Relaxed structures from a DFT study of Sn on Ga's site at the As core of the 30° Shockley partial in GaAs (F-43m)

They can include metastable forms and reference structures, such as a clean host or a free molecule. Learned potentials proposed many of the starting structures, and made any amorphous part.

The defect in the dipole's cell (As288Ga287Sn, charge -3), relaxed in r2SCAN:
576
Lattice="21.4436 -19.6645 0.9696 20.3312 19.6645 -0.8532 0 0 16.0337" pbc="T T T"
As 12.495 9.402 -0.359
Ga 28.731 10.252 -0.283
As 17.199 6.132 -0.189
As 24.157 6.129 -0.153
Ga 19.516 6.943 -0.153
Ga 26.462 6.95 -0.205
As 19.492 9.396 -0.162
As 26.434 9.399 -0.207
Ga 14.827 10.213 -0.233
Ga 21.809 10.214 -0.154
As 14.852 12.675 -0.203
Ga 24.219 3.677 -0.101
As 21.812 12.664 -0.114
Ga 17.184 13.487 -0.127
Ga 24.126 13.491 -0.141
As 24.155 15.934 -0.065
As 17.242 15.942 -0.038
Ga 19.575 16.774 -0.006
Ga 12.964 -2.894 0.205
Ga 26.857 -2.858 0.234
As 29.294 -6.939 0.405
Ga 10.738 -6.267 0.424
As 10.738 -3.87 0.382
As 31.639 -3.583 0.395
Ga 31.621 -6.067 0.496
As 8.4 -6.985 0.607
Ga 6.12 -2.851 0.723
Ga 33.995 -2.805 0.865
Ga 4.036 0.366 0.992
As 6.292 -0.446 1.062
As 41.188 -0.427 1.125
Ga 38.913 0.412 1.175
As 4.249 2.838 1.25
As 34.155 -0.363 1.285
As 9.503 -0.575 1.439
Ga 6.632 3.578 1.377
As 6.663 6.075 1.427
Ga 34.49 3.752 1.509
As 34.53 6.192 1.535
Ga 8.995 6.908 1.568
Ga 11.328 10.25 1.618
As 11.421 2.766 1.7
As 32.189 2.999 1.676
As 13.69 6.119 1.718
Ga 29.911 7.007 1.671
As 29.898 9.442 1.691
Ga 13.722 3.65 1.788
Ga 27.678 3.686 1.85
As 27.625 6.141 1.791
Ga 16.012 6.939 1.8
As 16.001 9.4 1.784
As 22.97 9.398 1.846
Ga 18.325 10.213 1.839
Ga 25.281 10.225 1.807
As 25.28 12.672 1.844
Ga 11.699 0.289 1.943
As 18.439 2.859 1.897
As 25.383 2.859 1.908
Ga 20.745 3.674 1.912
As 20.686 6.128 1.859
Ga 22.997 6.946 1.852
As 18.339 12.669 1.879
Ga 20.661 13.49 1.9
As 16.304 -0.416 2.042
As 23.219 -0.419 2.041
As 30.038 -0.406 1.952
Ga 18.585 0.407 2.033
Ga 25.516 0.406 2.005
As 20.705 15.943 1.987
Ga 23.027 16.777 1.966
As 18.729 -16.788 2.219
Ga 21.05 -15.964 2.198
Ga 21.102 -6.139 2.25
As 14.114 -3.697 2.228
As 21.044 -3.686 2.175
Ga 16.402 -2.869 2.17
Ga 23.353 -2.871 2.185
As 21.113 -13.506 2.263
Ga 16.503 -12.666 2.312
Ga 23.439 -12.693 2.284
As 16.506 -10.217 2.324
As 23.456 -10.233 2.298
Ga 18.816 -9.404 2.286
As 18.792 -6.952 2.257
As 25.771 -6.965 2.312
Ga 14.161 -6.145 2.306
As 28.049 -3.68 2.282
Ga 9.563 -2.881 2.301
Ga 30.368 -2.819 2.32
Ga 11.889 -9.443 2.436
Ga 25.785 -9.427 2.355
As 11.878 -7.015 2.431
Ga 28.094 -6.138 2.381
Ga 32.164 0.659 2.377
As 30.452 -10.27 2.49
As 32.79 -6.934 2.536
Ga 7.251 -6.133 2.634
As 7.258 -3.696 2.697
Ga 35.132 -6.149 2.759
As 35.184 -3.691 2.847
Ga 37.541 -2.89 2.946
As 2.816 -0.424 2.975
Ga 0.544 0.411 3.043
As 37.774 -0.437 3.162
Ga 35.498 0.367 3.253
As 7.842 2.839 3.446
Sn 7.951 0.118 3.528
As 35.615 2.855 3.463
Ga 10.201 3.601 3.645
As 10.186 6.087 3.603
Ga 33.382 7.005 3.558
As 12.501 9.416 3.65
Ga 31.085 3.856 3.69
As 31.054 6.27 3.679
Ga 12.503 6.941 3.697
Ga 28.742 10.246 3.715
As 14.934 2.853 3.829
As 28.842 2.867 3.841
As 17.194 6.127 3.821
Ga 26.468 6.96 3.8
As 19.49 9.393 3.846
As 26.438 9.408 3.799
Ga 14.83 10.226 3.776
As 14.848 12.689 3.808
As 21.917 2.856 3.928
Ga 17.247 3.67 3.881
Ga 24.217 3.676 3.906
As 24.163 6.13 3.854
Ga 19.511 6.939 3.855
Ga 21.807 10.211 3.854
As 21.81 12.662 3.893
Ga 17.18 13.493 3.887
Ga 24.124 13.483 3.865
As 24.142 15.928 3.947
As 12.802 -0.436 4.043
As 19.758 -0.415 4.046
Ga 15.084 0.398 4.006
Ga 22.051 0.403 4.033
Ga 28.911 0.386 3.977
As 17.231 15.948 3.983
Ga 19.563 16.779 4.009
As 26.628 -0.42 4.052
As 22.193 -16.789 4.195
Ga 17.58 -15.964 4.239
Ga 24.538 -15.971 4.214
As 17.57 -3.685 4.184
As 24.532 -3.694 4.214
Ga 12.934 -2.884 4.224
Ga 19.869 -2.867 4.165
Ga 26.847 -2.865 4.25
As 17.645 -13.505 4.299
As 24.597 -13.51 4.289
Ga 19.959 -12.687 4.273
As 19.972 -10.229 4.289
Ga 15.35 -9.399 4.335
Ga 22.29 -9.416 4.296
As 15.325 -6.953 4.309
As 22.27 -6.96 4.265
Ga 17.627 -6.135 4.259
Ga 24.59 -6.149 4.297
Ga 26.943 -12.724 4.375
As 13.05 -10.226 4.426
As 26.961 -10.249 4.371
As 29.298 -6.94 4.411
Ga 10.699 -6.149 4.412
As 10.652 -3.712 4.354
As 31.654 -3.583 4.4
Ga 29.291 -9.419 4.468
Ga 31.627 -6.068 4.502
As 8.399 -6.981 4.602
Ga 6.111 -2.89 4.78
Ga 34.034 -2.844 4.858
Ga 32.248 0.655 4.86
Ga 3.914 0.426 5.016
As 41.147 -0.421 5.152
Ga 38.863 0.412 5.214
As 6.093 -0.487 5.296
As 34.366 -0.43 5.281
As 4.244 2.874 5.252
Ga 6.629 3.649 5.4
As 6.651 6.123 5.438
Ga 34.511 3.755 5.484
As 34.54 6.194 5.536
As 32.227 2.979 5.638
Ga 8.998 6.916 5.576
Ga 11.328 10.254 5.628
As 11.424 2.811 5.715
As 13.692 6.128 5.73
Ga 29.908 7.022 5.709
As 29.895 9.455 5.71
Ga 13.733 3.662 5.806
Ga 27.671 3.693 5.827
As 27.622 6.148 5.798
Ga 16.014 6.942 5.811
As 16.002 9.402 5.791
Ga 18.327 10.212 5.848
Ga 25.278 10.216 5.817
As 30.238 -0.349 5.947
As 18.435 2.857 5.905
As 25.377 2.86 5.916
Ga 20.743 3.671 5.921
As 20.684 6.125 5.866
Ga 22.995 6.942 5.858
As 22.967 9.393 5.853
As 18.342 12.667 5.885
As 25.272 12.66 5.853
Ga 20.663 13.49 5.908
As 9.397 -0.517 5.961
As 16.276 -0.414 6.029
Ga 18.568 0.404 6.025
Ga 25.482 0.406 6.04
As 20.706 15.943 5.994
Ga 23.024 16.785 5.975
As 23.197 -0.422 6.061
Ga 11.628 0.364 6.055
As 18.716 -16.788 6.23
Ga 21.04 -15.963 6.206
As 14.102 -3.693 6.234
As 21.04 -3.688 6.185
Ga 16.391 -2.865 6.173
Ga 23.349 -2.874 6.195
As 21.11 -13.504 6.271
Ga 16.51 -12.663 6.315
Ga 23.437 -12.69 6.291
As 16.509 -10.215 6.331
As 23.458 -10.229 6.305
Ga 18.818 -9.404 6.295
As 18.792 -6.953 6.266
As 25.78 -6.957 6.317
Ga 14.154 -6.139 6.312
Ga 21.102 -6.141 6.259
As 28.074 -3.661 6.286
Ga 30.397 -2.783 6.318
Ga 11.878 -9.408 6.431
Ga 25.788 -9.421 6.358
As 11.856 -6.969 6.408
Ga 28.106 -6.125 6.386
Ga 9.522 -2.897 6.404
As 30.453 -10.265 6.5
As 32.788 -6.932 6.548
Ga 7.25 -6.182 6.64
As 7.249 -3.757 6.724
Ga 35.127 -6.146 6.78
As 35.169 -3.686 6.883
Ga 37.521 -2.877 6.966
As 2.772 -0.415 7.004
Ga 0.517 0.418 7.063
As 37.693 -0.417 7.213
Ga 7.55 0.324 7.269
Ga 35.403 0.446 7.339
As 7.799 2.805 7.42
As 35.598 2.903 7.482
As 10.168 6.072 7.616
Ga 33.378 6.997 7.556
Ga 10.173 3.579 7.66
Ga 31.085 3.736 7.675
As 31.074 6.186 7.674
Ga 12.492 6.93 7.708
As 12.497 9.408 7.659
Ga 28.737 10.251 7.729
As 14.94 2.852 7.842
As 28.813 2.889 7.838
As 17.197 6.13 7.83
Ga 26.463 6.952 7.811
As 26.437 9.402 7.809
Ga 14.829 10.216 7.785
As 14.852 12.677 7.815
Ga 28.996 0.445 7.91
As 21.917 2.854 7.937
Ga 17.25 3.673 7.891
Ga 24.219 3.677 7.915
As 24.157 6.129 7.864
Ga 19.514 6.942 7.864
As 19.493 9.397 7.855
Ga 21.81 10.215 7.863
As 21.815 12.668 7.902
Ga 17.184 13.488 7.892
Ga 24.13 13.495 7.873
As 19.734 -0.417 8.05
As 26.699 -0.409 8.027
Ga 15.106 0.396 8.021
Ga 22.028 0.4 8.045
As 17.239 15.942 7.982
As 24.158 15.945 7.953
Ga 19.57 16.774 8.016
As 12.832 -0.428 8.074
As 22.185 -16.784 8.202
Ga 24.529 -15.963 8.224
As 17.56 -3.685 8.188
As 24.542 -3.688 8.218
Ga 12.932 -2.878 8.233
Ga 19.861 -2.869 8.172
Ga 26.859 -2.858 8.249
Ga 17.58 -15.958 8.254
As 17.644 -13.5 8.309
As 24.593 -13.502 8.3
Ga 19.959 -12.685 8.282
As 19.975 -10.228 8.297
Ga 15.344 -9.404 8.341
Ga 22.293 -9.414 8.304
As 15.317 -6.957 8.313
As 22.276 -6.958 8.272
Ga 17.621 -6.137 8.264
Ga 24.596 -6.145 8.302
Ga 26.933 -12.698 8.388
As 13.038 -10.223 8.42
As 26.955 -10.231 8.383
As 29.295 -6.936 8.421
Ga 10.709 -6.164 8.43
As 10.665 -3.737 8.404
As 31.639 -3.582 8.412
Ga 29.289 -9.413 8.477
Ga 31.622 -6.066 8.513
As 8.404 -6.986 8.617
Ga 6.139 -2.882 8.774
Ga 33.995 -2.804 8.882
Ga 3.957 0.414 9.011
As 6.203 -0.439 9.127
As 41.163 -0.427 9.168
Ga 38.895 0.414 9.205
As 34.155 -0.362 9.302
As 4.236 2.872 9.258
Ga 6.612 3.655 9.385
As 6.648 6.128 9.435
Ga 34.49 3.752 9.524
As 34.531 6.192 9.546
Ga 8.993 6.922 9.584
Ga 11.329 10.253 9.636
As 11.418 2.791 9.719
As 32.189 3 9.692
As 13.689 6.123 9.738
Ga 29.914 7.007 9.685
As 29.899 9.441 9.705
Ga 13.725 3.656 9.812
As 27.626 6.141 9.806
Ga 16.012 6.941 9.819
As 16.002 9.401 9.802
Ga 25.277 10.215 9.823
As 9.405 -0.547 9.856
As 18.437 2.856 9.914
As 25.384 2.859 9.923
Ga 20.744 3.671 9.929
Ga 27.679 3.687 9.865
As 20.684 6.125 9.876
Ga 22.995 6.942 9.869
As 22.967 9.393 9.862
Ga 18.326 10.214 9.857
As 18.341 12.671 9.896
As 25.272 12.66 9.859
Ga 20.664 13.492 9.917
As 16.28 -0.417 10.048
As 23.222 -0.421 10.05
As 30.038 -0.405 9.969
Ga 18.569 0.403 10.04
Ga 25.518 0.406 10.018
As 20.711 15.945 10.005
Ga 23.034 16.782 9.986
Ga 11.607 0.336 10.067
As 18.723 -16.787 10.238
Ga 21.043 -15.959 10.216
As 14.102 -3.697 10.242
As 21.045 -3.688 10.187
Ga 16.392 -2.869 10.185
Ga 23.354 -2.873 10.199
As 21.11 -13.502 10.283
Ga 16.505 -12.667 10.326
Ga 23.436 -12.689 10.304
As 16.508 -10.218 10.336
As 23.455 -10.23 10.317
Ga 18.817 -9.406 10.301
As 18.793 -6.954 10.269
As 25.77 -6.959 10.33
Ga 14.156 -6.143 10.32
Ga 21.104 -6.141 10.264
As 28.05 -3.678 10.299
Ga 30.369 -2.818 10.337
Ga 11.88 -9.418 10.438
Ga 25.781 -9.418 10.372
As 11.86 -6.981 10.424
Ga 28.094 -6.136 10.398
Ga 9.53 -2.868 10.434
Ga 32.163 0.66 10.395
As 30.452 -10.26 10.508
As 32.791 -6.932 10.554
Ga 7.25 -6.184 10.645
As 7.262 -3.759 10.722
Ga 35.132 -6.149 10.778
As 35.182 -3.69 10.866
Ga 37.538 -2.89 10.966
As 2.818 -0.418 11.013
Ga 0.541 0.415 11.076
Ga 7.568 0.356 11.106
As 37.764 -0.437 11.191
Ga 35.49 0.368 11.276
As 7.792 2.821 11.4
As 35.613 2.857 11.481
Ga 10.167 3.584 11.646
As 10.168 6.076 11.621
Ga 33.381 7.005 11.564
Ga 31.084 3.857 11.707
As 31.053 6.27 11.695
Ga 12.492 6.929 11.716
As 12.496 9.408 11.668
Ga 28.744 10.23 11.734
As 14.938 2.848 11.848
As 17.195 6.127 11.838
Ga 26.467 6.956 11.817
As 26.437 9.402 11.816
Ga 14.826 10.221 11.794
As 14.847 12.685 11.825
As 21.919 2.854 11.943
As 28.841 2.867 11.857
Ga 17.25 3.67 11.899
Ga 24.218 3.674 11.922
As 24.162 6.127 11.87
Ga 19.512 6.94 11.872
As 19.492 9.395 11.862
Ga 21.81 10.214 11.871
As 21.818 12.667 11.909
Ga 17.18 13.49 11.904
Ga 24.134 13.491 11.882
As 19.767 -0.417 12.044
Ga 15.105 0.394 12.038
Ga 22.057 0.402 12.04
Ga 28.909 0.386 11.992
As 17.232 15.946 11.999
As 24.169 15.941 11.962
Ga 19.565 16.777 12.025
As 12.829 -0.451 12.071
As 26.626 -0.42 12.067
As 22.188 -16.786 12.212
Ga 24.532 -15.97 12.237
As 17.575 -3.689 12.191
As 24.532 -3.694 12.231
Ga 19.873 -2.869 12.176
Ga 17.578 -15.963 12.259
As 17.643 -13.504 12.317
As 24.594 -13.508 12.311
Ga 19.957 -12.686 12.293
As 19.971 -10.228 12.307
Ga 15.351 -9.404 12.347
Ga 22.29 -9.416 12.316
As 15.328 -6.959 12.316
As 22.27 -6.96 12.282
Ga 17.629 -6.138 12.27
Ga 24.589 -6.149 12.317
Ga 12.944 -2.896 12.254
Ga 26.846 -2.865 12.267
Ga 26.934 -12.705 12.396
As 13.048 -10.225 12.423
As 26.957 -10.235 12.391
As 29.298 -6.937 12.43
Ga 10.705 -6.179 12.445
As 10.669 -3.746 12.409
As 31.653 -3.582 12.417
Ga 29.29 -9.415 12.488
Ga 31.626 -6.067 12.52
As 8.402 -7.001 12.622
Ga 6.16 -2.909 12.768
Ga 34.032 -2.843 12.876
Ga 32.243 0.656 12.879
As 6.295 -0.458 13.004
Ga 4.027 0.403 13.016
As 41.149 -0.424 13.177
Ga 38.865 0.414 13.237
As 34.359 -0.429 13.303
As 4.252 2.865 13.266
Ga 6.621 3.654 13.389
As 6.653 6.124 13.442
Ga 34.509 3.758 13.5
As 34.537 6.197 13.549
Ga 8.996 6.915 13.596
Ga 11.327 10.252 13.645
As 11.408 2.796 13.714
As 32.225 2.981 13.656
As 13.687 6.118 13.747
Ga 29.906 7.017 13.728
As 29.895 9.449 13.733
Ga 13.728 3.649 13.819
Ga 27.67 3.691 13.844
As 27.621 6.145 13.816
Ga 16.011 6.938 13.826
As 16.001 9.398 13.807
Ga 25.275 10.21 13.833
As 18.443 2.857 13.921
As 25.377 2.859 13.933
Ga 20.748 3.673 13.937
As 20.686 6.126 13.883
Ga 22.996 6.941 13.874
As 22.965 9.391 13.87
Ga 18.326 10.211 13.864
As 18.343 12.666 13.901
As 25.268 12.652 13.872
Ga 20.665 13.489 13.923
As 16.333 -0.421 14.03
As 30.233 -0.348 13.964
Ga 11.658 0.357 14.049
Ga 18.608 0.405 14.031
As 20.713 15.942 14.006
Ga 23.035 16.779 13.989
As 23.195 -0.422 14.076
Ga 25.481 0.405 14.056
As 18.719 -16.786 14.249
Ga 21.044 -15.963 14.229
As 14.13 -3.713 14.245
As 21.041 -3.687 14.2
Ga 16.412 -2.872 14.186
Ga 23.349 -2.873 14.211
As 21.111 -13.505 14.292
Ga 16.508 -12.662 14.333
Ga 23.439 -12.693 14.315
As 16.508 -10.215 14.347
As 23.458 -10.231 14.326
Ga 18.816 -9.403 14.312
As 18.791 -6.952 14.282
As 25.779 -6.958 14.339
Ga 14.166 -6.158 14.326
Ga 21.101 -6.14 14.276
As 28.072 -3.66 14.304
Ga 30.396 -2.782 14.336
Ga 11.887 -9.442 14.441
Ga 25.787 -9.423 14.384
As 11.877 -7.015 14.42
Ga 28.104 -6.124 14.405
As 30.453 -10.265 14.518
Ga 9.556 -3.031 14.471
As 32.788 -6.933 14.565
Ga 7.245 -6.199 14.652
As 7.248 -3.778 14.738
Ga 35.127 -6.147 14.796
As 9.613 -0.656 14.82
As 35.169 -3.687 14.899
Ga 37.521 -2.877 14.982
As 2.846 -0.426 14.998
Ga 7.394 0.328 15.066
Ga 0.575 0.413 15.056
As 37.691 -0.417 15.23
Ga 35.402 0.449 15.356
As 7.79 2.78 15.393
As 35.597 2.907 15.499
As 10.165 6.054 15.63
Ga 33.38 6.99 15.576
Ga 10.172 3.553 15.672
Ga 31.084 3.735 15.694
As 31.073 6.184 15.694
Ga 12.487 6.922 15.725
Ga 28.993 0.444 15.928
As 14.949 2.849 15.855
As 28.812 2.889 15.856
Ga 17.254 3.677 15.905
As 12.957 -0.439 16.027
As 26.695 -0.409 16.046
Ga 15.2 0.397 16.023
As 21.918 2.854 15.955
As 19.745 -0.416 16.071
Ga 22.035 0.401 16.065
As 22.201 -16.789 16.219
As 17.569 -3.687 16.208
As 24.539 -3.687 16.237
Ga 19.868 -2.868 16.19
Ga 17.581 -15.957 16.272
Ga 24.548 -15.98 16.251
As 17.642 -13.499 16.327
As 24.601 -13.516 16.319
Ga 19.958 -12.685 16.301
As 19.973 -10.227 16.315
Ga 22.291 -9.413 16.323
As 15.323 -6.962 16.333
As 22.274 -6.956 16.29
Ga 17.624 -6.138 16.283
Ga 24.594 -6.145 16.322
Ga 26.945 -12.726 16.415
As 26.96 -10.251 16.404
As 13.041 -10.234 16.441
Ga 15.345 -9.409 16.36
Ga 29.288 -9.418 16.496
